DFT results

α-V2O5 in Pmmn was studied in r²SCAN, where its CBM effective mass equals 2.76 m_e.
CuIr5 in P4/mmm was studied in RPA@PBEsol (remark: doubtful: it includes the strain energy of another functional's geometry), where its ΔHf equals 0.06 eV atom⁻¹.
ScGa3N2As2 in Cm (at 3 GPa) was studied in OFR2, where its density of electronic states g(E) within roughly 0.2 eV on either side of the Fermi level equals 0.077 states/eV per atom.
Zn8NbMn3 in P3m1 (at 5 GPa) was studied in r²SCAN, where its volume change equals -4.462 %.
Bi2Mn6P in P-62m (no spin) was studied in r²SCAN, where its average volume per atom equals 14.4 Å^3/atom.
AgLiF2 in Pmma was studied in vdW-DF3-opt2, where its average volume per atom equals 13.3 Å^3/atom.
Within GGA-PBEsol, Co2VTa3 in Fmm2 (+1% uniaxial strain along [001]) is found to have an average volume per atom of 14.4 Å^3/atom.
Within B3LYP, Al4InGaP4As2 in Cm (+4.5% uniaxial strain along [001]) is found to have a calculated band gap of 2.52 eV.
Within GGA-PBEsol, ordered Ta0.5Nb0.5CoSi2 in P-4m2 is found to have a ΔHf of -0.37 eV atom⁻¹.
Within MACE-MPA-0 (machine-learned potential), CoCu4 in P42/m is found to have a bulk modulus K of 136 GPa.
Ge2CdO2I2 in C2/m was studied in r2SCAN+rVV10, where its calculated lowest direct band-gap energy E_dir equals 2.315 eV.
Within MACE-MPA-0 (machine-learned potential), CrNi2Al3 in P4/mmm (-1% biaxial strain in the (001) plane) (remark: not the ground state) is found to have a strain energy Es of 0.584 meV atom⁻¹ and an average in-plane normal stress (+ tensile, − compressive) of -0.692 GPa.
Within CHGNet 0.3.0 (machine-learned potential), GaPdY in P-62m (-0.8% biaxial strain in the (0001) plane) is found to have an average volume per atom of 20.0 Å^3/atom.
Ag3Ni2Y3 in P-62m (+2% biaxial strain in the (0001) plane, other dimensions held) was studied in r²SCAN, where its average nearest-neighbour interatomic distance equals 2.865 Å, its shortest Ni–X distance (X in the first shell) equals 2.855 Å and its maximum distance from Ni to its first-shell neighbors equals 2.881 Å.
Within HSE06, MgPb4S3Se2 in I4/mmm is found to have a calculated lowest direct band-gap energy E_dir of 1.429 eV.
Within r2SCAN+D3(BJ), AgGaP2Se6 in P-31c (+0.5% biaxial strain in the (0001) plane) is found to have a strain energy Es of 0.419 meV atom⁻¹ and an average in-plane normal stress (+ tensile, − compressive) of 0.669 GPa.
Cr4W4Ta in I4/mmm (+1% biaxial strain in the (001) plane) was studied in r²SCAN, where its lattice strain perpendicular to the (001) planes equals -0.740 %.
Within r²SCAN, ZnV3 in Pm-3m (on the lattice of V3Ag) is found to have an average nearest-neighbour interatomic distance of 2.725 Å and an average distance from the Zn site to its 12 nearest neighbors of 2.725 Å.
Within vdW-DF-cx, Hf3Zr5Zn2 in Amm2 is found to have a density of electronic states g(E) within roughly 0.2 eV on either side of the Fermi level of 1.071 states/eV per atom.
Within GFN1-xTB (tight binding), AlIn3NP3 in P3m1 is found to have an elastic stiffness constant C44 of 16.81 GPa, a VRH Poisson's ratio of 0.344, a Vickers hardness (empirical model) of 3.580 GPa, a polycrystalline longitudinal sound velocity of 4.800 km/s, a shear sound speed (polycrystalline) of 2.338 km/s and a Debye characteristic temperature from elastic data of 275.4 K.
CoNiZnO4 in Imma (at 2.5 GPa) was studied in BEEF-vdW, where its magnetic moment per atom equals 0.14 μB/atom.
Within HSE06, Ni4Zr2HfGe2Si2 in Immm is found to have an average volume per atom of 14.4 Å^3/atom.
Within r2SCAN+rVV10, GaAu2NiSc4 in R-3m is found to have a ΔHf of -0.71 eV atom⁻¹.
Within PET-OMat-S (machine-learned potential), AlZn2Pt in P63/mmc is found to have a min. optical phonon freq. at Γ (imag. as negative) of 48.71 cm⁻¹.